Simulation summary

Q: What does B1WC give for Ga₃Al₃SbP₂As₃ (space group Cm, monoclinic) (remark: doubtful: it includes the strain energy of another functional's geometry)?
A: The mixing energy relative to GaAlPAs and GaAlSbAs in the R3m structure is 1.117 meV atom⁻¹.

Q: What does vdW-DF2 give for Ga₃Al₃Sb₂PAs₃ (space group Cm, monoclinic)?
A: The mixing energy relative to GaAlPAs and GaAlSbAs in the R3m structure is 3.964 meV atom⁻¹.